DFT results

At the LAK + Boltzmann transport with a constant relaxation time level, tetragonal Pd$_3$As (space group I-4) (r2SCAN structure) (remark: the same calculation in r2SCAN missed its lab check on Hall coefficients for a constant mean free path; the mean Hall coefficient's sign depends on the scattering that is assumed; so anisotropic that a polycrystal's value can lie far from the mean) shows a normal Hall coefficient at 295 K (low field along a, negative for n-type conduction) of 0.037 ×10⁻¹⁰ m³/C, a R$_H$ (ordinary, B → 0, B ∥ c, T = 295 K, negative if electron-like) of 2.82 ×10⁻¹⁰ m³/C and an orientationally averaged weak-field ordinary Hall coefficient at 295 K of 0.965 ×10⁻¹⁰ m³/C.